Simulation summary

Compound & System & Theory & Remark & Thermochemical threshold E$_{th}$(0 K) [eV] \\
\hline
the gas-phase dissociative electron attachment e⁻ + NiBr2 → NiBr⁻ + Br & - & ωB97M-V//ωB97X-D3(BJ) & not checked against measurements; a ground state's spin is unsure & 1.66 \\
gas-phase DEA reaction WF$_{2}$Cl + e⁻ → WFCl⁻ + F & - & PBE0-D3(BJ)//ωB97X-D3(BJ) & not checked against measurements; a ground state's spin is unsure & 4.04 \\
gas-phase dissociative ionization e⁻ + Si(vinyl) → Si⁺ + C2H3 + 2 e⁻ & - & PBE0-D3(BJ)//ωB97X-D3(BJ) & not checked against measurements & 11.66 \\
gas-phase dissociative electron attachment e⁻ + MoOCl(NMe2) → MoOCl + NMe2⁻ & - & CCSD(T)//ωB97X-D3(BJ) & not checked against measurements; some of this molecule's thresholds have a large triples correction; a ground state's spin is unsure & 2.89 \\
the gas-phase dissociative ionization e⁻ + TaF5(AsH3) → TaF4(AsH3)⁺ + F + 2 e⁻ & - & r2SCAN-D4//ωB97X-D3(BJ) & not checked against measurements & 12.81 \\
process SiOF(OH)(g) + e⁻ → SiO(OH)(g) + F⁺(g) + 2e⁻ & - & ωB97M-V//ωB97X-D3(BJ) & not checked against measurements & 23.74 \\
gas-phase ion-pair formation e⁻ + Ru(PhEt)(C4H6) → Ru(C4H6)⁻ + PhEt⁺ + e⁻ & PhEt: ethylbenzene, ligand: butadiene & ωB97M-V//ωB97X-D3(BJ) & not checked against measurements & 11.40 \\
gas-phase dissociative electron attachment e⁻ + TMDSO → CH3SiH(O)CH3 + SiHMe2⁻ & parent molecule: 1,1,3,3-tetramethyldisiloxane & ωB97M-V//ωB97X-D3(BJ) & not checked against measurements & 4.78 \\